Computed values

HSE06 gives a nearest-neighbor Sc$_{\mathrm{Ga}}$–Mn$_{\mathrm{Ga}}$ pair in alpha-gallium(III) nitride (charge +1, spin 3/2, about Cs symmetry, nucleus: Ga with 4 N at 1.93 to 1.97 Å, 3.19 Å from the atom with the most spin, mean of 2 alike) (remark: the isotropic part lacks core polarization) a gallium-69 hyperfine parameter along the principal axis of weakest coupling of 25.7 MHz, a gallium-69 hyperfine parameter along the principal axis of second-strongest coupling of 26.3 MHz and a gallium-69 hyperfine parameter along the principal axis of strongest coupling of 31.9 MHz.
HSE06 gives a nearest-neighbor Fe$_{\mathrm{Ga}}$–C$_{\mathrm{O}}$ pair in β-gallia in C2/m (charge +1, spin 2, on the Ga site with 6 O at a mean 2.00 Å and the O site with 3 Ga at a mean 1.87 Å, about Cs symmetry, nucleus: Ga with 4 O at 1.83 to 1.86 Å, 3.35 Å from the atom with the most spin, mean of 2 alike) (remark: may be spin-contaminated; the isotropic part lacks core polarization) a gallium-69 hyperfine parameter along the principal axis of weakest coupling of 7.17 MHz, a gallium-69 hyperfine parameter along the principal axis of second-strongest coupling of 7.74 MHz and a gallium-69 hyperfine parameter along the principal axis of strongest coupling of 10.3 MHz.
HSE06 predicts that a nearest-neighbor H$_{\mathrm{i}}$–Zn$_{\mathrm{Ga}}$ pair in zinc-blende gallium(III) phosphide (charge -1, spin 1/2, about Cs symmetry, nucleus: Ga with 4 P at 2.36 Å, 3.89 Å from the atom with the most spin) (remark: this charge is never the stable one; the isotropic part lacks core polarization) has a gallium-69 hyperfine parameter along the principal axis of weakest coupling of 87.9 MHz, a gallium-69 hyperfine parameter along the principal axis of second-strongest coupling of 89.6 MHz and a gallium-69 hyperfine parameter along the principal axis of strongest coupling of 102 MHz.